DFT results

According to PET-MAD-S 1.6 (machine-learned potential), ordered BaYAgS2Te0.5Se0.5 (Amm2) (remark: doubtful: the cell and its end members may not have kept one structure) has an energy of mixing from BaYAgS2Se and BaYAgS2Te in the Cmcm structure of 6.118 meV/atom.